PBEsol predicts that Lu2NbO8P (P-42m) (remark: doubtful: the cell and its end members may not have kept one structure) has an energy of mixing from LuPO4 and LuNbO4 in the P4/nbm structure of 19.95 meV/atom.